First-principles data

Q: What does r²SCAN on r²SCAN+rVV10 geometries give for a C atom (in C12H33HfN4; bonded to 3 H and N; C-N 1.48 Å) of reacted Hf(NEtMe)4 (turned into C12H33HfN4 (with H from the slab, on O)) on β-Si3N4(0001) with 6.0 OH and 6.0 NH per nm² (coverage 0.67 per nm²) (remark: the surface is metastable, as it has a lower form; other products may be lower)?
A: The ground-state partial charge on C from Bader analysis is 0.28 e, the net Bader charge of the core-ionized carbon atom, core-hole charge included is -0.80 e and the Bader electron gain ΔN of the adsorbate in response to core ionization (overestimates the transferred charge) is 0.07.